{"compound": "monoclinic Al1 Ga1 N1 Sb1", "space_group": "No. 8", "system": "Cm order with 58% unlike pairs", "method": "hybrid DFT (HSE06)", "remark": "doubtful: a label or description may not fit the structure that was computed", "N(E) within ~0.4 eV of E_F [states/eV per atom]": 0.128}
{"compound": "orthorhombic As2 Ca1 Ce1 Pd2", "space_group": "No. 51", "method": "OFR2", "N(E) within ~0.4 eV of E_F [states/eV per atom]": 0.707, "spin polarization around the Fermi energy [%]": 49.83, "maximum atom-resolved spin moment [μB]": 0.604}
{"compound": "Ba2CoAgN2", "space_group": "Pmmm", "method": "DFT-PBEsol", "N(E) within ~0.4 eV of E_F [states/eV per atom]": 0.504, "maximum atom-resolved spin moment [μB]": 0.907}
{"compound": "PdCo7Ge4", "space_group": "P-3m1", "method": "hybrid DFT (HSE06)", "N(E) within ~0.4 eV of E_F [states/eV per atom]": 0.480}
{"compound": "monoclinic Al2 As1 Ga1 In3 N5", "space_group": "No. 8", "method": "hybrid DFT (HSE06)", "N(E) within ~0.4 eV of E_F [states/eV per atom]": 0.051}
{"compound": "trigonal Pt3 Se10 Sn1 Zr1", "space_group": "No. 156", "system": "+1.6% biaxial strain in the (0001) plane, other dimensions held", "method": "DFT (LDA)", "N(E) within ~0.4 eV of E_F [states/eV per atom]": 0.224}
{"compound": "trigonal C5 Ge1 Si10", "space_group": "No. 156", "system": "at 8 GPa", "method": "hybrid DFT (HSE06)", "N(E) within ~0.4 eV of E_F [states/eV per atom]": 0.184}
{"compound": "orthorhombic Al5 In1 Pd3 Ru3", "space_group": "No. 35", "method": "LAK", "N(E) within ~0.4 eV of E_F [states/eV per atom]": 0.216}
{"compound": "monoclinic Ge2 Mn1 Ni1 Sr1", "space_group": "No. 5", "method": "hybrid DFT (HSE06)", "N(E) within ~0.4 eV of E_F [states/eV per atom]": 0.364, "spin polarization around the Fermi energy [%]": 10.26, "maximum atom-resolved spin moment [μB]": 3.846}
{"compound": "tetragonal Ir2 Ta1 V1", "space_group": "No. 123", "system": "P4/mmm order with 0% unlike pairs", "method": "DFT (LDA)", "N(E) within ~0.4 eV of E_F [states/eV per atom]": 0.882}
{"compound": "tetragonal Ag3 Au5 Hf4", "space_group": "No. 107", "method": "MS0", "N(E) within ~0.4 eV of E_F [states/eV per atom]": 0.381}
{"compound": "orthorhombic Ga2 Mo1 O8 Sb1", "space_group": "No. 65", "method": "WC", "remark": "not the ground state", "N(E) within ~0.4 eV of E_F [states/eV per atom]": 0.082, "spin polarization around the Fermi energy [%]": 41.12, "maximum atom-resolved spin moment [μB]": 0.731}
{"compound": "tetragonal Co8 Sn1", "space_group": "No. 139", "system": "spins alternating (001) planes", "method": "DFT-PBEsol", "N(E) within ~0.4 eV of E_F [states/eV per atom]": 2.240, "maximum atom-resolved spin moment [μB]": 0.000, "E − E(FM start) [meV per Co atom]": 156.9}
{"compound": "orthorhombic Al3 As2 B4 Sb5", "space_group": "No. 44", "method": "AM05", "N(E) within ~0.4 eV of E_F [states/eV per atom]": 0.072}
{"compound": "MoSn3Se8", "space_group": "P3m1", "method": "rev-vdW-DF2", "remark": "doubtful: the average over energy may be far from the value at the Fermi level itself, and can even change the other way", "N(E) within ~0.4 eV of E_F [states/eV per atom]": 0.348}
{"compound": "FeCu3C6N6", "space_group": "P-31m", "system": "-1% biaxial strain in the (11-20) plane", "method": "DFT-PBEsol", "N(E) within ~0.4 eV of E_F [states/eV per atom]": 0.490, "spin polarization around the Fermi energy [%]": -33.79, "maximum atom-resolved spin moment [μB]": 0.510}
{"compound": "Hf3PtSe8", "space_group": "P-3m1", "system": "-4.5% biaxial strain in the (0001) plane", "method": "optB86b-vdW", "N(E) within ~0.4 eV of E_F [states/eV per atom]": 0.186}
{"compound": "monoclinic As1 Bi1 P4 Y6", "space_group": "No. 12", "method": "hybrid DFT (HSE06)", "N(E) within ~0.4 eV of E_F [states/eV per atom]": 0.080}
{"compound": "ZrSn3S7Te", "space_group": "P3m1", "system": "+1.6% uniaxial strain along [1-100]", "method": "r2SCAN+rVV10", "N(E) within ~0.4 eV of E_F [states/eV per atom]": 0.154, "E_strain [meV per atom]": 1.859, "tension-positive uniaxial stress [GPa]": 1.627}
{"compound": "orthorhombic Hf2 Ir3 Ru3 Sc3 Zr1", "space_group": "No. 44", "method": "DFT (r2SCAN)", "N(E) within ~0.4 eV of E_F [states/eV per atom]": 0.284}
{"compound": "monoclinic As1 Mo1 O5", "space_group": "No. 15", "system": "at 4 GPa", "method": "DFT (r2SCAN)", "N(E) within ~0.4 eV of E_F [states/eV per atom]": 0.248, "spin polarization around the Fermi energy [%]": 95.78, "maximum atom-resolved spin moment [μB]": 0.907}
{"compound": "triclinic Al5 Co1 Rh2 W2", "space_group": "No. 2", "system": "C2/m order", "method": "r2SCAN+rVV10", "N(E) within ~0.4 eV of E_F [states/eV per atom]": 0.414}
{"compound": "tetragonal Cu1 Fe1 Ga8 Rh6", "space_group": "No. 139", "method": "DFT-PBEsol", "N(E) within ~0.4 eV of E_F [states/eV per atom]": 0.409, "spin polarization around the Fermi energy [%]": -1.20, "maximum atom-resolved spin moment [μB]": 1.433}
{"compound": "Fe2Al9", "space_group": "P21/c", "method": "PBEsol+SOC", "N(E) within ~0.4 eV of E_F [states/eV per atom]": 0.465}